Compound, System, Theory, Remark, Quadrupole coupling C_Q of ¹⁷O [MHz]
InGaZnO4 in a low-density amorphous state at 5.53 g/cm³, "O atom (bonded to 1 Ga and 2 Zn; 3.03 Å from the defect) at an O vacancy holding one H (charge -1; as H on metal; the missing O was bonded to 1 In and 2 Zn; nearest metals Zn at 1.2 Å, In at 1.9 Å, Zn at 2.1 Å, Ga at 3.1 Å and Zn at 3.7 Å)", HSE06 on r²SCAN geometries, "such values missed their lab check; a learned potential made the glass; metals trap two of the electrons, and in HSE06 such forms are almost never as stable as charge +1; includes a lasting rearrangement of the glass", 4.87